monoclinic In₃S₄ (C2/m) by r2SCAN meta-GGA -> density 4.92 g/cm³, energy above competing phases 48 meV/atom, cohesive energy 3.42 eV/atom, states at Fermi level 0.17 per eV per atom
orthorhombic Os₃O₈ (Cmmm) by r2SCAN meta-GGA -> density 8.22 g/cm³, energy above competing phases 58 meV/atom, cohesive energy 5.30 eV/atom, states at Fermi level 0.30 per eV per atom
cubic Ca₃SnBr₃ (Pm3̄m) by r2SCAN meta-GGA -> density 3.47 g/cm³, energy above competing phases 140 meV/atom, cohesive energy 3.55 eV/atom, states at Fermi level 0.56 per eV per atom
monoclinic CuP₂ (P2₁/c) by r2SCAN meta-GGA -> density 4.35 g/cm³, energy above competing phases -23 meV/atom, cohesive energy 3.73 eV/atom [experimental value: density 4.2 g/cm³ (CuP2 type, 298 K)]
rhombohedral Mg₂HfTiN₄ (R3̄m) by GGA-PBEsol -> density 6.60 g/cm³, energy above competing phases 32 meV/atom
cubic Sc₂TcCo (Fm3̄m) by r2SCAN+rVV10 -> density 6.33 g/cm³, energy above competing phases 135 meV/atom, cohesive energy 5.15 eV/atom, states at Fermi level 0.60 per eV per atom
orthorhombic LaAlN₂ (Pna2₁) by r2SCAN meta-GGA -> density 5.35 g/cm³, energy above competing phases 125 meV/atom, cohesive energy 5.75 eV/atom
rhombohedral Li₁₇Mg₅Pd₇Ge₇Te₄ (R3m) by r2SCAN+rVV10 -> density 4.97 g/cm³, energy above competing phases 33 meV/atom, cohesive energy 3.35 eV/atom, states at Fermi level 0.20 per eV per atom
tetragonal Sr₂Ti₂O₅ (P4/mmm) by r2SCAN meta-GGA -> density 4.90 g/cm³, energy above competing phases 33 meV/atom, cohesive energy 6.22 eV/atom, states at Fermi level 0.27 per eV per atom
cubic Nb₁₂AlSnSb₂ (Fm3̄) by r2SCAN meta-GGA -> density 8.55 g/cm³, cohesive energy 5.86 eV/atom, states at Fermi level 1.287 per eV per atom
monoclinic LiCuB₃N₃I₂ (P2) by r2SCAN+rVV10 -> density 3.79 g/cm³, energy above competing phases 26 meV/atom, cohesive energy 5.33 eV/atom
monoclinic SnGeSe₂ (P2₁/c) by r2SCAN+rVV10 -> density 5.69 g/cm³, energy above competing phases 19 meV/atom, cohesive energy 3.57 eV/atom
Nb2ON2F (I4/mmm) by r2SCAN meta-GGA -> density 5.80 g/cm³, energy above competing phases 21 meV/atom, cohesive energy 6.38 eV/atom, states at Fermi level 0.18 per eV per atom
NbNF (P4/mmm) by r2SCAN meta-GGA -> density 5.75 g/cm³, cohesive energy 6.09 eV/atom, states at Fermi level 0.34 per eV per atom
orthorhombic Cs₂SnCl₄ (Fmm2) by r2SCAN+rVV10 -> density 3.36 g/cm³, energy above competing phases 31 meV/atom, cohesive energy 3.34 eV/atom
hexagonal AlNbO₃ (P6̄m2) by r2SCAN meta-GGA -> density 5.47 g/cm³, cohesive energy 6.64 eV/atom